Simulation summary

Within ωB97M-V//ωB97X-D3(BJ), neutral loss of CO on electron ionization of gaseous Co(CO)2 (products: Co(CO)⁺ + CO + 2 e⁻) (remark: not checked against measurements; unsure, as CCSD(T) disagrees) is found to have a thermochemical threshold energy at 0 K of 8.21 eV.
Within r2SCAN-D4//ωB97X-D3(BJ), the gas-phase DEA reaction C2F5CH2OH + e⁻ → CF3CFCH2OH + F⁻ (parent molecule: 2,2,3,3,3-pentafluoro-1-propanol) (remark: not checked against measurements) is found to have a thermochemical threshold energy at 0 K of 1.59 eV.
Within ωB97M-V//ωB97X-D3(BJ), the electron-induced dipolar dissociation of gaseous CrO2 into O⁻ and CrO⁺ (remark: not checked against measurements; unsure, as CCSD(T) disagrees) is found to have a thermochemical threshold energy at 0 K of 11.60 eV.
ion-pair dissociation of gaseous VBr into V⁺ and Br⁻ by electron impact was studied in CCSD(T)//ωB97X-D3(BJ) (remark: not checked against measurements), where its thermochemical threshold energy at 0 K equals 7.15 eV.
Within B2GP-PLYP-D3(BJ)//ωB97X-D3(BJ), the formation of the NH2⁺/GeF2⁻ ion pair in electron collisions with free GeF2(NH2) molecules (remark: not checked against measurements) is found to have a thermochemical threshold energy at 0 K of 11.72 eV.
the gas-phase dissociative ionization e⁻ + MoCp(NH2) → Mo(NH2) + Cp⁺ + 2 e⁻ was studied in PBE0-D3(BJ)//ωB97X-D3(BJ) (remark: not checked against measurements; a structure keeps a stray imaginary mode), where its thermochemical threshold energy at 0 K equals 11.98 eV.
Within ωB97M-V//ωB97X-D3(BJ), the gas-phase dissociative electron attachment e⁻ + InCl2(OSiMe3) → InCl(OSiMe3) + Cl⁻ (remark: not checked against measurements) is found to have a thermochemical threshold energy at 0 K of 0.20 eV.
the gas-phase dissociative ionization e⁻ + SiH2(OSiMe3) → SiH2 + OSiMe3⁺ (rearranged) + 2 e⁻ was studied in PBE0-D3(BJ)//ωB97X-D3(BJ) (remark: not checked against measurements), where its thermochemical threshold energy at 0 K equals 10.57 eV.
the gas-phase dissociative ionization e⁻ + IrCp(CO)(PF3) → Ir(CO)(PF3) + Cp⁺ + 2 e⁻ was studied in ωB97M-V//ωB97X-D3(BJ) (remark: not checked against measurements), where its thermochemical threshold energy at 0 K equals 12.56 eV.
Within PBE0-D3(BJ)//ωB97X-D3(BJ), the gas-phase ion-pair formation e⁻ + n-C5H12 → nPr⁺ (rearranged) + C2H5⁻ + e⁻ (parent molecule: pentane) (remark: not checked against measurements) is found to have a thermochemical threshold energy at 0 K of 11.16 eV.
the gas-phase dissociative electron attachment e⁻ + MoPhCl5 → MoCl5 + Ph⁻ was studied in ωB97M-V//ωB97X-D3(BJ) (remark: not checked against measurements; far from the other functionals), where its thermochemical threshold energy at 0 K equals -0.50 eV.
the reaction OCH2CF3(g) + e⁻ → CF3CHO⁺(g) + H(g) + 2e⁻ (parent molecule: 2,2,2-trifluoroethoxyl radical) was studied in r2SCAN-D4//ωB97X-D3(BJ) (remark: not checked against measurements), where its thermochemical threshold energy at 0 K equals 11.90 eV.
Within CCSD(T)//ωB97X-D3(BJ), the fragmentation of gaseous LaCl2(NCO) into LaCl2 and NCO⁻ upon electron capture (remark: not checked against measurements) is found to have a thermochemical threshold energy at 0 K of 1.69 eV.
the gas-phase dissociative ionization e⁻ + W(CO)4(CNMe) → W(CO)3(CNMe)⁺ + CO + 2 e⁻ (CNMe: methyl isocyanide) was studied in r2SCAN-D4//ωB97X-D3(BJ) (remark: not checked against measurements), where its thermochemical threshold energy at 0 K equals 9.50 eV.
the reaction SbOF(g) + e⁻ → SbO⁺(g) + F(g) + 2e⁻ was studied in ωB97M-V//ωB97X-D3(BJ) (remark: not checked against measurements), where its thermochemical threshold energy at 0 K equals 12.79 eV.
Within ωB97M-V//ωB97X-D3(BJ), electron-attachment-induced dissociation of gaseous CF3CO into F and isomerized CF2CO⁻ (parent molecule: trifluoroacetyl radical) (remark: not checked against measurements) is found to have a thermochemical threshold energy at 0 K of 2.50 eV.
Within r2SCAN-D4//ωB97X-D3(BJ), the gas-phase dissociative electron attachment e⁻ + MoCp(NO) → Mo(NO) + Cp⁻ (remark: not checked against measurements; a ground state's spin is unsure) is found to have a thermochemical threshold energy at 0 K of 1.72 eV.
Within PBE0-D3(BJ)//ωB97X-D3(BJ), the gas-phase dissociative electron attachment e⁻ + Fe(OH)(Me-amd) → Fe(Me-amd)⁻ + OH (Me-amd: N,N'-dimethylacetamidinato) (remark: not checked against measurements) is found to have a thermochemical threshold energy at 0 K of 4.25 eV.
Within r2SCAN-D4//ωB97X-D3(BJ), the reaction Ir(O)H(g) + e⁻ → IrO⁺(g) + H(g) + 2e⁻ (remark: not checked against measurements) is found to have a thermochemical threshold energy at 0 K of 12.48 eV.
Within B2GP-PLYP-D3(BJ)//ωB97X-D3(BJ), the gas-phase ion-pair formation e⁻ + ZrI → Zr⁺ + I⁻ + e⁻ (remark: not checked against measurements; a ground state's spin is unsure; an atom's spin-orbit lowering may be too small) is found to have a thermochemical threshold energy at 0 K of 6.93 eV.
Within ωB97M-V//ωB97X-D3(BJ), the gas-phase dissociative ionization e⁻ + GeMe3(SiMe3) → GeMe3⁺ + SiMe3 + 2 e⁻ (remark: not checked against measurements) is found to have a thermochemical threshold energy at 0 K of 9.51 eV.
the gas-phase dissociative electron attachment e⁻ + InH(NMe2) → InH⁻ + NMe2 was studied in ωB97M-V//ωB97X-D3(BJ) (remark: not checked against measurements), where its thermochemical threshold energy at 0 K equals 0.79 eV.
the gas-phase dissociative electron attachment e⁻ + InMe2(NEtMe) → InMe(NEtMe) + CH3⁻ was studied in PBE0-D3(BJ)//ωB97X-D3(BJ) (remark: not checked against measurements), where its thermochemical threshold energy at 0 K equals 2.68 eV.
Within r2SCAN-D4//ωB97X-D3(BJ), the gas-phase dissociative ionization e⁻ + SnF4(PMe3) → SnF4 + PMe3⁺ + 2 e⁻ (remark: not checked against measurements) is found to have a thermochemical threshold energy at 0 K of 9.03 eV.
Within r2SCAN-D4//ωB97X-D3(BJ), the electron-induced dipolar dissociation of gaseous RuHF into H⁻ and RuF⁺ (remark: not checked against measurements; a ground state's spin is unsure) is found to have a thermochemical threshold energy at 0 K of 10.34 eV.
the polar dissociation of an isolated Zn(SH)2 molecule to Zn(SH)⁺ and SH⁻ by electron impact was studied in CCSD(T)//ωB97X-D3(BJ) (remark: not checked against measurements), where its thermochemical threshold energy at 0 K equals 9.52 eV.
the polar dissociation of an isolated MgCl(OH) molecule to MgCl⁺ and OH⁻ by electron impact was studied in CCSD(T)//ωB97X-D3(BJ) (remark: not checked against measurements), where its thermochemical threshold energy at 0 K equals 10.64 eV.
the fragmentation of gaseous Se(OH)2 into Se(OH) and OH⁻ upon electron capture was studied in ωB97M-V//ωB97X-D3(BJ) (remark: not checked against measurements), where its thermochemical threshold energy at 0 K equals 1.14 eV.
Within r2SCAN-D4//ωB97X-D3(BJ), the fragmentation of gaseous (CF3)2CO into CF3CO and CF3⁻ upon electron capture (parent molecule: hexafluoroacetone) (remark: not checked against measurements) is found to have a thermochemical threshold energy at 0 K of 1.72 eV.
Within r2SCAN-D4//ωB97X-D3(BJ), the gas-phase dissociative ionization e⁻ + Se(NCO)2 → Se(NCO)⁺ + NCO + 2 e⁻ (remark: not checked against measurements) is found to have a thermochemical threshold energy at 0 K of 11.33 eV.
the gas-phase dissociative ionization e⁻ + GaMe2(OCH2CF3) → GaMe(OCH2CF3) + CH3⁺ + 2 e⁻ was studied in B2GP-PLYP-D3(BJ)//ωB97X-D3(BJ) (remark: not checked against measurements), where its thermochemical threshold energy at 0 K equals 12.95 eV.
the gas-phase ion-pair formation e⁻ + AsH(NHMe)2 → AsH(NHMe)⁻ + NHMe⁺ (rearranged) + e⁻ was studied in PBE0-D3(BJ)//ωB97X-D3(BJ) (remark: not checked against measurements), where its thermochemical threshold energy at 0 K equals 7.80 eV.